Simulation summary

When the reaction Be (adatom) + In (top layer) → Be (top layer) + In (adatom) (an adatom's exchange into the top layer) on unpassivated clean InP(110) surface (1.47 nm² cell) is calculated with RPBE//r2SCAN+rVV10 (remark: not checked against measurements), the reaction energy is -1.44 eV.
We ran rev-vdW-DF2//r2SCAN+rVV10 on the reaction HfCl4 → HfCl3* + Cl* at a full inhibitor layer of butylphosphonic acid (bound by BuPO3H2 + OH* → PC4H10O3* + H2O; 3.3 per nm²) on a-HfO₂ (6.7 OH/nm²) (1.19 nm² cell) (remark: not checked against measurements; one patch of a glass that a learned potential made) and found that its reaction energy (from the separated reactants to the adsorbed products) is -0.98 eV.
We ran rev-vdW-DF2//r2SCAN+rVV10 on the etch step *RuO3 + *Cl → RuO3Cl(g) (the Ru is an adatom, and takes Cl from the terrace) on Ru(0001) with 6.0 Cl per nm² on its terrace (1.01 nm² cell) (remark: not checked against measurements; the open-shell product is less sure) and found that its reaction energy (to the separated products) is 4.96 eV and its desorption energy of the gaseous product (from its lowest adsorbed form found) is 4.56 eV.
When the SiI₃CH₂CHCH₂* → SiI₂CH₂CHCH₂* + I* step on the Si-terminated IrSi(011) slab (axes b < a < c) is calculated with optB88-vdW//rev-vdW-DF2 (remark: not checked against measurements), the reaction energy (each species adsorbed separately) is -1.88 eV.
We ran rev-vdW-DF2 on the step in which adsorbed Mo(C₆H₆)(CO)₃ and adsorbed O react to give adsorbed Mo(C₆H₆)(CO)₂ and adsorbed CO₂ on Mo(110) (remark: this method puts whole depositions too far uphill) and found that its reaction energy (each species adsorbed separately) is 1.24 eV.
We ran r2SCAN on r2SCAN+rVV10 geometries on the reaction Ta-N + H2O → Ta-OH + H-N of one molecule with one Ta-N bond in a-Ta₃N₅ (at one 1.93 Å bond picked for a low transition state and for a low product, with the attacked Ta bonded to 6 N, and the leaving N to 2 Ta at an angle of 145° to the bond) (remark: the same calculation in r2SCAN+rVV10 missed its lab check on reaction energies; a learned potential made the glass; other bonds change too; the search is unsure in glasses with a metal; the attacked bond doesn't fully break) and found that its reaction energy (from the free gas and the empty glass, negative if favourable) is -1.29 eV.
We ran rev-vdW-DF2 on the reaction IrCp(CO)2* + H* → Ir(CO)2* + CpH* on Ir(111) (remark: this method puts whole depositions too far uphill) and found that its reaction energy (each species adsorbed separately) is 0.15 eV.
When the reaction N-H* + Si2H6 → N-SiH3* + SiH4 on amorphous Si3N4 with 4.3 NH2 and 4.3 NH per nm² (1.16 nm² cell) is calculated with rev-vdW-DF2//r2SCAN+rVV10 (remark: not checked against measurements; its edge-sharing tetrahedra may be unusually reactive; one patch of a glass that a learned potential made; the slab has a lower form), the reaction energy (from the separated reactants to the adsorbed products) is -0.91 eV, the reaction energy (from the separated reactants to the separated products) is -0.69 eV and the desorption energy of the gaseous product is 0.22 eV.
When the reaction O-H* + AlMe3 → O-AlMe2* + CH4 (AlMe3 = trimethylaluminium) on Cu2O(100) with 5.6 bridging OH per nm² (a model of copper's native oxide) (1.43 nm² cell) is calculated with rev-vdW-DF2//r2SCAN+rVV10 (remark: not checked against measurements), the reaction energy (from the separated reactants to the adsorbed products) is -2.11 eV, the reaction energy (from the separated reactants to the separated products) is -1.89 eV, the reaction energy (from the separated reactants to the separated products, with the surface annealed) is -2.15 eV and the desorption energy of the gaseous product is 0.22 eV.
When the reaction Al(CH3)2ClF* → Al(CH3)2F* + Cl* on Al-terminated RuAl(100) is calculated with optB88-vdW//rev-vdW-DF2 (remark: this method puts whole depositions too far uphill), the reaction energy (each species adsorbed separately) is 0.03 eV.
When the reaction H2* + Cl* → HCl* + H* on Co/Si-terminated CoSi(100) is calculated with rev-vdW-DF2 (remark: not checked against measurements), the reaction energy (each species adsorbed separately) is 1.14 eV.
We ran r2SCAN+rVV10 on the reaction Si-H + NH3 → Si-NH2 + H2 of one molecule with one Si-H bond in hydrogenated amorphous silicon carbonitride (SiCN:H) with 21% H (modelled as Si46N32C26H28) (at one 1.49 Å bond picked as typical, with the attacked Si bonded to 1 H, 1 N and 2 C, and the leaving H to 1 Si) (remark: this method missed its lab check on reaction energies; the glass is a bond-switching model; other bonds change too; this glass's gap and easiest reactions may be those of defects) and found that its reaction energy (from the free gas and the empty glass, with the by-product removed to the gas, negative if favourable) is -0.11 eV.
We ran RPBE//r2SCAN+rVV10 on the etch step *SnF + *O + HF(g) + HF(g) → *SnF-F + *O-H + HF(g) (HF splitting its H-F bond over SnF and O, with a second HF as the proton's relay) on fluorinated rutile SnO2(110), with 4.7 terminal F and 4.7 bridging F per nm² (1.29 nm² cell) (remark: not checked against measurements; other bonds change too; sensitive to the slab's thickness; the product isn't quite the equation's) and found that its reaction energy (from the separated reactants to the separated products) is 1.72 eV, its reaction energy (from the separated reactants to the adsorbed products, before desorption) is 1.49 eV and its desorption energy of the gaseous product is 0.23 eV.
We ran RPBE//rev-vdW-DF2 on Al(N(CH₃)₂)2* → Al(N(CH₃)₂)* + N(CH₃)₂* on the Al/Rh-terminated RhAl(110) surface (remark: this method puts whole depositions too far uphill) and found that its reaction energy (each species adsorbed separately) is 0.20 eV.
We ran RPBE//rev-vdW-DF2 on the reaction CH3* → CH2* + H* on Al-terminated θ-CuAl2(001) precovered with 8.2 CH3 per nm² (1.46 nm² cell) (remark: not checked against measurements; the surface itself rearranges; the layer rearranges into a higher form than its reference, and a lower one may exist) and found that its reaction energy (each species adsorbed separately) is 0.22 eV.
When the reaction Ta((CH3)3CNH)(NH2)* → Ta((CH3)3CN)(NH2)* + H* on N-terminated ε-TaN(10-11) is calculated with r2SCAN+rVV10//rev-vdW-DF2 (remark: this method puts whole depositions too far uphill), the reaction energy (each species adsorbed separately) is -1.21 eV.
When hydrogen abstraction by the Si-terminated NiSi₂(111) surface (SiH₂N(C(CH₃)(NCH(CH₃)₂))(CH(CH₃)₂)* → SiHN(C(CH₃)(NCH(CH₃)₂))(CH(CH₃)₂)* + H*) is calculated with optB88-vdW//rev-vdW-DF2 (remark: not checked against measurements), the reaction energy (each species adsorbed separately) is 0.08 eV.
When the reaction Al-O + HF → Al-F + H-O of one molecule with one Al-O bond in a-Zr₂Al₂O₇ (mean over 3 typical bonds) is calculated with PBE0-D3(BJ) on r2SCAN+rVV10 geometries (remark: the same calculation in r2SCAN+rVV10 missed its lab check on reaction energies; a learned potential made the glass; the search is unsure in glasses with a metal; many such bonds gave no path; at some sites the attacked bond doesn't fully break; at some sites it includes a lasting rearrangement of the glass), the reaction energy (from the free gas and the empty glass, negative if favourable) is -0.36 eV.
When ZnF* → Zn* + F* on Rh(111) is calculated with RPBE//rev-vdW-DF2 (remark: this method puts whole depositions too far uphill), the reaction energy (each species adsorbed separately) is 0.92 eV.
We ran rev-vdW-DF2//r2SCAN+rVV10 on the reaction SiHMe3 → SiMe3* + H* (dissociative adsorption) on bare W(110) (1.13 nm² cell) (remark: not checked against measurements) and found that its reaction energy (from the separated reactants to the product) is -1.92 eV.
We ran optB88-vdW//rev-vdW-DF2 on Al/Ni-terminated NiAl(110): Al(Me-amd)(CH₃)₂* -> Al(CH₃)₂* + Me-amd* (Me-amd: N,N'-dimethylacetamidinate) (remark: this method puts whole depositions too far uphill) and found that its reaction energy (each species adsorbed separately) is 0.22 eV.
We ran r2SCAN+rVV10//rev-vdW-DF2 on CH₃CHCHC* dissociation to CH₃CCHC* + H* at the (0001) surface of cobalt (remark: not checked against measurements) and found that its reaction energy (each species adsorbed separately) is 0.05 eV.
We ran optB88-vdW//rev-vdW-DF2 on the reaction Cu(hfac)(cod)* + H* → Cu(cod)* + Hhfac* on Cu(111) (Hhfac: hexafluoroacetylacetone (enol), cod: 1,5-cyclooctadiene, hfac: hexafluoroacetylacetonate) (remark: this method puts whole depositions too far uphill) and found that its reaction energy (each species adsorbed separately) is 0.10 eV.
When the reaction H* + H* → H2(g) (recombinative desorption) at the two atoms of one dimer (Ge-H and Ge-H) on otherwise clean pseudomorphic Ge₀.₈₇₅Sn₀.₁₂₅(001)-2×1 on Ge (−1.9% in-plane strain) (2.56 nm² cell) is calculated with r2SCAN+rVV10 (remark: not checked against measurements; one random arrangement of the alloy; other bonds change too; the surface rearranged as it relaxed), the reaction energy (to the separated products) is 1.20 eV, the reaction energy (to the adsorbed products, before desorption) is 1.14 eV and the desorption energy of the gaseous product is 0.06 eV.
We ran rev-vdW-DF2 on r2SCAN+rVV10 geometries on the reaction B-C + H2O → B-OH + H-C of one molecule with one B-C bond in non-crystalline SiBCN with 8 atom % H (represented by Si₂₈B₂₄N₅₄C₈H₁₀) (at one 1.64 Å bond picked for a low transition state and for a low product, with the attacked B bonded to 1 N and 2 C, and the leaving C to 2 B and 2 Si at angles of 91°, 117° and 121° to the bond) (remark: the same calculation in r2SCAN+rVV10 missed its lab check on reaction energies; the glass is a bond-switching model; this glass's gap and easiest reactions may be those of defects; the molecule splits at another bond first) and found that its reaction energy (from the free gas and the empty glass, negative if favourable) is -2.27 eV.
When the reaction [C2H3O2]* + WCl5 → Cl* + [C2H3O2]WCl4* at a full inhibitor layer of acetic acid (bound by AcOH + OH* → C2H3O2* + H2O; 5.4 per nm²), less one molecule per cell, on a-Al₂O₃ (7.2 OH/nm²) (1.11 nm² cell) is calculated with r2SCAN+rVV10 (remark: not checked against measurements; one patch of a glass that a learned potential made; the reference layer relaxed to a lower form; the slab has a lower form), the reaction energy (from the separated reactants to the adsorbed products) is -0.48 eV.
When the reaction B-O + HF → B-F + H-O of one molecule with one B-O bond in BSG (Si₃₀B₈O₇₂, B:Si = 4:15) (lowest found in a search over such bonds) is calculated with rev-vdW-DF2 on r2SCAN+rVV10 geometries (remark: the same calculation in r2SCAN+rVV10 missed its lab check on reaction energies; the glass is a bond-switching model), the reaction energy (from the free gas and the empty glass, negative if favourable) is -0.93 eV.
We ran optB88-vdW//rev-vdW-DF2 on scission of Ti(CH₃)Cl* into Ti(CH₃)* and Cl* on γ-TiAl(110) terminated by Al (remark: this method puts whole depositions too far uphill) and found that its reaction energy (each species adsorbed separately) is 0.92 eV.
We ran HSE06-D3(BJ)//r2SCAN+rVV10 on the reaction O-H* + Ru(acac)2(CO)2 → O-Ru(acac)(CO)2* + Hacac (Ru(acac)2(CO)2 = bis(acetylacetonato)dicarbonylruthenium) at a full inhibitor layer of bis(dimethylamino)dimethylsilane (bound by SiMe2(NMe2)2 + H* → SiC4H12N* + C2H7N; 0.7 per nm²) on SiOCH, modeled as methylated amorphous SiO₂ with 2.8 Si-CH₃ and 1.4 OH per nm² (1.45 nm² cell) (remark: not checked against measurements; one patch of a glass that a learned potential made; the slab may have a lower form) and found that its reaction energy (from the separated reactants to the adsorbed products) is 0.19 eV and its reaction energy (from the separated reactants to the separated products) is 1.33 eV.
When the formation of SiH₃* and Me-amd* from SiH₃N(C(CH₃)(NCH₃))(CH₃)* on the Si-terminated (011) facet of RhSi in the MnP structure (indexed with b < a < c) (Me-amd: N,N'-dimethylacetamidinate) is calculated with RPBE//rev-vdW-DF2 (remark: not checked against measurements), the reaction energy (each species adsorbed separately) is -1.32 eV.
We ran HSE06-D3(BJ)//r2SCAN+rVV10 on the reaction O-H* + Ru(acac)3 → O-Ru(acac)2* + Hacac (Ru(acac)3 = tris(acetylacetonato)ruthenium) on a-TiO₂ (4.1 OH/nm²) (1.46 nm² cell) (remark: not checked against measurements; one patch of a glass that a learned potential made) and found that its reaction energy (from the separated reactants to the adsorbed products) is -1.41 eV, its reaction energy (from the separated reactants to the separated products) is 0.31 eV, its reaction energy (from the separated reactants to the separated products, with the surface annealed) is -0.73 eV and its desorption energy of the gaseous product is 1.73 eV.
When the reaction O-H* + BCl3 → O-BCl2* + HCl (first ligand exchange) on a-InGaZnO₄ (6.9 OH/nm²) (1.16 nm² cell) is calculated with rev-vdW-DF2//r2SCAN+rVV10 (remark: not checked against measurements; one patch of a glass that a learned potential made; other bonds change too), the reaction energy (from the separated reactants to the separated products) is -0.90 eV.